Calculations on an O atom (bonded to 3 In and 1 Zn; 2.78 Å from the defect) at an O vacancy holding two H (charge 0; as two H on metals; the missing O was bonded to 1 In, 1 Ga and 1 Zn; nearest metals Zn at 2.1 Å, In at 2.1 Å, Zn at 2.7 Å, Ga at 3.0 Å and Ga at 3.1 Å) in a-InGaZnO4 (cooling rate 3 K/ps) with DFT (r2SCAN) (remark: not checked against measurements; a learned potential made the glass; with the core hole its sign may differ) yield an initial-state O 1s binding-energy shift (relative to its element's mean in the defect-free film) of -0.10 eV and an initial-state O 1s binding-energy shift (relative to the same atom without the defect) of 0.20 eV.

With r²SCAN on HSE06 geometries, we obtain for a gold-on-silicon substitution in alpha-quartz silicon(IV) oxide in P3_221 (charge 0, spin 1/2, about C1 symmetry, nucleus: O with 1 Si at 1.65 Å and 1 Au at 1.88 Å, with the most spin) (remark: the sign means little, as η is near 1) a quadrupole coupling eQVzz/h of ¹⁷O of -7.52 MHz.

Calculations on one impact of a neutral 5 eV Cl atom on bare W(110) (incident along the normal, aimed at a point 0.1 Å from the highest W atom, on a line that passes 0.10 Å from W at the top and 1.48 Å from W 2.1 Å below the top, slab at 0 K) with r²SCAN molecular dynamics (remark: one trajectory, not a mean) yield a greatest depth of the Cl (below the host's highest atom, negative above it) of -1.69 Å, a closest approach of the projectile to any W atom of 1.68 Å and a greatest recoil energy of any of the slab's W atoms of 2.60 eV.

With r²SCAN-D4//ωB97X-D3(BJ), we obtain for the gas-phase reaction HfCpCl3 + SiH3OH → Hf(OSiH3)Cl3 + CpH (second reactant: a molecular model of a lone silanol, in its smallest model; surface modeled: silica) (remark: not checked against measurements) an activation enthalpy at 298 K (from separated reactants, singlet path) of 45.5 kJ/mol.

With B2GP-PLYP-D3(BJ)//ωB97X-D3(BJ), we obtain for the gas-phase dissociative electron attachment e⁻ + Hf(OMe)4(OH2) → Hf(OMe)3(OH2) + OCH3⁻ (remark: not checked against measurements) a thermochemical threshold energy at 0 K of 3.73 eV.

With rev-vdW-DF2, we obtain for an ordered monolayer of the alkyne C8H6 (R-C≡CH → RCC* + ½ H2, R = phenyl) on clean Mo(110) single-crystal surface (Γ = 4.09 molecules nm⁻², 2/cell) a mean number of bonds to the surface of 6 per molecule and a mean bond length from the molecule's C to the surface's Mo of 2.22 Å.

With r²SCAN+rVV10, we obtain for monoclinic (P21/c) ZrO2 with Be on 3.12% of the cation sites and compensating vacancies on 1.56% of the O sites (stress-free, one quasi-random Zr31BeO63 cell) (remark: not checked against measurements) a mean optical permittivity of 4.80.

With PBEsol on r²SCAN geometries, we obtain for a ruthenium-on-titanium substitution in titanium(III) nitride (TiN) in Fm-3m (remark: not checked against measurements) a solution energy (against bulk Ru and bulk Ti) of 5.05 eV.